DFT results

| crystal | system | functional | remark | isotropic HFCC of titanium-47 [MHz] | A_dip(⁴⁷Ti) (A∥ = A_iso + 2A_dip) [MHz] |
|---|---|---|---|---|---|
| rutile titania | point defect Mn(Ti), charge +1, spin 2, about C1 symmetry, nucleus: Ti with 6 O at 1.81 to 2.19 Å, 3.82 Å from the atom with the most spin, mean of 2 alike | r2SCAN on HSE06 geometries | hardly checked against measurements for such a metal; a lower, rearranged state exists; in a test radical the isotropic part was over 25% off the all-electron value | 0.77 | 0.03 |